DFT results

1. Ga₁₂TiY₃ (No. 123), neutral point defect Gaᵢ, 32-atom supercell, referenced to the pure elements: AM05 (remark: doubtful: it includes the strain energy of another functional's geometry) formation energy E_f 0.39 eV
2. CdO (0001) (No. 176), 5.6 Å slab: vdW-DF2 (remark: doubtful: it includes the strain energy of another functional's geometry) surface energy per unit area 0.69 J m⁻² [experiment: CdO (Fm-3m): mean surface energy = 0.5 J/m² (rough surface enthalpy from heat of dissolution of powder, heat of solution calorimetry)]
3. Cu₃MoSe₄ (No. 215), neutral point defect Cu_Se, 32-site supercell: DFT-r2SCAN DOS within ~0.4 eV of EF 0.572 states/eV per atom
4. AgITe (1 1 0) (No. 12), 11.7 Å slab: DFT-HSE06 (remark: doubtful: it includes the strain energy of another functional's geometry) surface energy per unit area 0.28 J m⁻²
5. Cu₅Ni₅PtW (No. 8): DFT-PBEsol volume 11.6 Å3/atom
6. WRhPt (Imm2): PET-OMat-S (machine-learned potential) volume 15.0 Å3/atom
7. K2IrBr6 (C2/m), (001) surface, 5.9 Å film: DFT-PBEsol surface energy per unit area 0.08 J m⁻²
8. Cu₂PS₄ (No. 121), point defect As_P, 1-in-8 replacement: DFT (LDA) (remark: doubtful: it includes the strain energy of another functional's geometry) substitution energy 0.97 eV
9. C14 Laves phase ScTc2 (P63/mmc), Mg substituting for Sc, 1 in 12: DFT-HSE06 substitution energy 1.00 eV
10. RuSb₂Sr (1 0 0) (No. 129), 4.4 Å slab: r²SCAN+D3(BJ)-ATM calculated E_gap 0.22 eV
11. TiTa5C3 (R3), Zr substituting for Ta (site 2 of 3), 1 in 20: DFT-r2SCAN cell parameter a 5.380 Å, c-axis lattice parameter 14.86 Å, mean dopant-site bond length (CN = 3) 2.274 Å, per-atom volume change ΔV/V0 0.867 %
12. AlGaTi₁₀Zn₈ (No. 139): PET-OMat-S (machine-learned potential) Voigt–Reuss–Hill shear modulus 44.27 GPa, Young's modulus (Voigt–Reuss–Hill average) 116.3 GPa, maximum zone-centre vibrational frequency of the computational cell 315.4 cm⁻¹, mixing energy relative to Ti₅Zn₄Al and Ti₅Zn₄Ga in the P4/mmm structure -0.082 meV per atom, VRH Poisson's ratio 0.314, longitudinal sound velocity vl (polycrystalline) 5.289 km/s
13. Ca₃Cu₂O₅ (0 1 0) (No. 71), 7.6 Å slab: DFT-r2SCAN avg. NN distance rNN 2.024 Å, slab thickness between the outermost nuclei 6.046 Å, shortest interatomic distance 1.854 Å
14. Ni₅Pt₂ (No. 139): MEAM (force field) bulk modulus K 207 GPa
15. As₅In₇SbSn (No. 1), near pair: DFT-HSE06 calculated E_gap (HOMO-LUMO) 0.049 eV
16. BiSbSeTe₂ (No. 166), 2D form, 3-layer: MS0 effective mass of electrons 0.09 m0
17. ordered Hf₁.₅Ti₀.₅Pd (No. 99), neutral point defect V_Pd (8-fold site), 24-site supercell: DFT-r2SCAN avg. 1NN radial relaxation around the defect (+ outward, − inward) -0.040 Å, maximum atomic displacement in the host lattice 0.056 Å
18. NiRh₄Ru (No. 6): MS-PBEl magnetic moment per atom 0.18 μ_B/atom
19. BrF₃PdRb₂ (No. 38): DD-r²SCANH calculated E_gap (HOMO-LUMO) 5.104 eV
20. C₂SiTaTi₂ (No. 164), neutral point defect Bᵢ, 48-site supercell: DFT (LDA) DOS within ~0.4 eV of EF 0.324 states/eV per atom
21. CdHg₂Te₅Zn₂ (0 1 0) (No. 160), 4.5 Å slab: mBEEF E_vac − E_CBM 3.66 eV
22. As₇Ga₄In₃ (No. 146), neutral point defect Inᵢ, 28-atom supercell, referenced to the pure elements: DFT-r2SCAN (remark: doubtful) formation energy E_f 3.12 eV
23. ordered ZrS₀.₄Se₁.₆ (No. 12), neutral point defect V_S, 30-atom supercell, referenced to the pure elements: rVV10 formation energy E_f 3.57 eV
24. S₈TaV₂W (No. 187), neutral point defect S_V, 36-site supercell: r²SCAN+D3(BJ) DOS within ~0.4 eV of EF 0.276 states/eV per atom, spin polarization near the Fermi level -5.57 %, total spin magnetic moment of the cell 6.327 μ_B, largest single-site spin moment (m_max) 0.976 μ_B